Computed values

Task: estimate the r2SCAN ΔSCF on r2SCAN+rVV10 geometries result for a Co atom (bonded to H and 6 C, and to 2 Si of the surface) of intact adsorbed CoCp2 on bare NiSi (010) substrate (Pnma axes, b < a, c) (adsorbate coverage of 0.89 per nm²) (remark: not checked against measurements; the thin slab distorts; the surface is metastable, as it has a lower form; partly dissociated, with a bond stretched by over 18%; a bond of the surface opens; less sure for a transition metal in a compound).
Answer: core-level Co 2p3/2 binding-energy shift (relative to Co bonded to 7 C in gaseous CoCp(CO)2, after adding the adsorbate-free surface's work function) -3.07 eV, initial-state part of the Co 2p3/2 shift (relative to Co bonded to 7 C in gaseous CoCp(CO)2, after adding the adsorbate-free surface's work function) 0.13 eV and final-state (screening) part of the Co 2p3/2 shift (relative to Co bonded to 7 C in gaseous CoCp(CO)2, after adding the adsorbate-free surface's work function) -3.20 eV

Q: What does r2SCAN ΔSCF on r2SCAN+rVV10 geometries give for a surface Co atom (bonded to 9 Co, and to 2 C of the adsorbate; 0.1 Å above the adsorbate-free surface's top heavy atom; one of 2 alike) beside intact adsorbed Pt(MeCp)Me3 on bare Co(0001) (coverage 1.19 per nm²) (remark: its lab check passed, but had no case like this; at best metastable, as a reacted form is lower; about the mean of a spin-split line)?
A: The ΔE_B(Co 2p3/2) relative to the substrate line is -0.15 eV, the Co 2p3/2 core-level shift excluding final-state screening, relative to the same line of the substrate is -0.22 eV and the core-hole screening contribution to the Co 2p3/2 BE shift relative to the substrate signal is 0.07 eV.

Task: estimate the HSE06 ΔSCF on r2SCAN+rVV10 geometries result for a Co atom (bonded to 4 C and Co, and to N and Si of the surface) of intact adsorbed dicobalt hexacarbonyl tert-butylacetylene on bare β-Si3N4(0001) (coverage 0.67 per nm²) (remark: not checked against measurements; the surface is metastable, as it has a lower form; partly dissociated, with a bond stretched by over 18%; at best metastable, as a reacted form is lower; a bond of the surface opens; less sure for a transition metal in a compound).
Answer: core-level Co 2p3/2 binding-energy shift (relative to Co bonded to 5 C and Co in gaseous CCTBA) -1.07 eV

Task: estimate the PBEsol ΔSCF on r2SCAN+rVV10 geometries result for a Co atom (in C6H5CoO; bonded to 6 C, and to 3 Ti of the surface) of the adsorbed product of the step CoCp(CO)2 → Co(C5H5)(CO)* + CO* on adsorbate-free Ti (0001) facet (adsorbate coverage of 0.84 per nm²) (remark: not checked against measurements; the product may have lower forms; less sure for a transition metal in a compound).
Answer: core-level Co 2p3/2 binding-energy shift (relative to Co bonded to 7 C in gaseous CoCp(CO)2, after adding the adsorbate-free surface's work function) -3.24 eV

Q: What does PBEsol ΔSCF on r2SCAN+rVV10 geometries give for a Co atom (in C4CoO4; bonded to 4 C, and to 3 Cu of the surface; one of 2 alike) of reacted Co2(CO)8 (split into 2 × C4CoO4 (on Cu)) on bare Cu(111) (coverage 1.14 per nm²) (remark: not checked against measurements; other products may be lower; less sure for a transition metal in a compound)?
A: The vacuum-referenced Co 2p3/2 binding-energy shift (work function of the adsorbate-free surface added) vs. gas-phase Co2(CO)8 (Co bonded to 5 C and Co) is -2.47 eV.